Simulation summary

| crystal | space group | case | functional | remark | result |
|---|---|---|---|---|---|
| C8H4As2 | P21/c | under an applied pressure of 1.5 GPa | rVV10 | - | volume 13.2 Å³ per atom |
| Fe5Pb | Cmmm | - | PBEsol+DMFT | - | largest lasting moment of a d shell in the paramagnet 2.376 μB; largest instantaneous moment of a d shell 2.652 μB |
| La6HfSc2 | C2/m | C2/m-type order, 67% pairs of dissimilar atoms | SevenNet-0 (machine-learned potential) | - | bulk modulus 33 GPa |
| Zn5Ir6Al | Immm | -2% uniaxial strain parallel to [100] | DFT-PBEsol | - | density of states within about 0.4 eV of the Fermi level 0.719 states/eV per atom; energy relative to the unstrained cell 4.560 meV/atom; uniaxial stress, positive in tension -5.405 GPa |
| TaHf7N4 | P3m1 | -0.8% biaxial strain in the (0001) plane | DFT-PBEsol | - | volume 14.7 Å³ per atom |
| InAlWO6 | P-31c | - | PET-MAD-S 1.6 (machine-learned potential) | - | shear modulus (Hill average) 84.95 GPa; Young's modulus (Hill average) 220.4 GPa; elastic constant C11 355.2 GPa; elastic constant C12 146.7 GPa; elastic constant C13 114.5 GPa; elastic constant C33 223.3 GPa |
| Mn2Ir2Co2GaSi | P-4m2 | - | MACE-MPA-0 (machine-learned potential) | - | volume 12.8 Å³ per atom |
| HfSn2Se6 | - | 2D form | DFT-PBEsol | - | formation energy -0.62 eV per atom |
| LaAlSe2 | Cm | - | GW (G₀W₀@r2SCAN) | - | calculated band gap 1.09 eV |
| rhombohedral BiFeO3 | - | +3.6% shear deformation between [1-100] and [11-20] | DFT-HSE06 | - | electron effective mass 2.07 electron masses |
| NpCo2Si2 | I4/mmm | - | MACE-MPA-0 (machine-learned potential) | not the ground state | bulk modulus 112 GPa |
| B2 RuAl | Pm-3m | +4.5% shear deformation between [001] and [110] | HISS | - | density of states within about 0.2 eV of the Fermi level 0.552 states/eV per atom; mean Fermi velocity 7.100 10⁵ m/s; energy relative to the unstrained cell 11.43 meV/atom; shear stress 6.078 GPa |
| Sr4Ga6O12S | I-43m | +2.25% biaxial strain in the (001) plane, other dimensions held | DFT-r2SCAN | - | mean distance to the nearest neighbour 2.015 Å; shortest distance from O to its first shell of neighbours 1.855 Å; longest distance from O to its first shell of neighbours 1.859 Å |
| Pb2SnTiO6 | Fm-3m | - | DFT-r2SCAN | - | lattice constant a 8.021 Å; density 8.713 g/cm³; mean distance to the nearest neighbour 2.145 Å |
| AgSi2Sb2As | Cc | same cell size and shape as AgSi2Bi2As | DFT-HSE06 | - | calculated band gap 0.00 eV |
| Hf4WSe5Te5 | P3m1 | - | r2SCAN-L | doubtful: it includes the strain energy of another functional's geometry | formation energy -0.95 eV per atom |
| Hf3CoNi2Si3 | P3m1 | +1.5% uniaxial strain parallel to [0001] | DFT-PBEsol | - | density of states within about 0.2 eV of the Fermi level 0.627 states/eV per atom; energy relative to the unstrained cell 1.472 meV/atom; uniaxial stress, positive in tension 2.066 GPa |
| Ba2SrPbTe4 | P2/m | - | DFT-PBEsol | - | bulk modulus 36 GPa |
| RuIrNi4Al2C | P4/mmm | +3.6% uniaxial strain parallel to [110] | DFT (LDA) | - | calculated band gap 0.00 eV |
| Ti4CrN4 | I4/m | (001) plane strained biaxially by +3.6% | HISS | - | magnetic moment 0.31 μB per atom |
| Pb3ZnSSe3 | Amm2 | - | PET-OMat-S (machine-learned potential) | - | volume 29.1 Å³ per atom |
| MoIrCo3Ni3 | P-4m2 | - | v2-sregTM | - | density of states within about 0.2 eV of the Fermi level 1.050 states/eV per atom; spin polarisation near the Fermi level -23.49 %; largest spin moment on one atom 1.214 μB |
| AgSb2Cl12 | P-1 | - | vdW-DF2 | - | formation energy -0.73 eV per atom |
| Sr2LuBiO6 | C2/m | - | DFT-r2SCAN | - | calculated smallest direct gap 2.618 eV |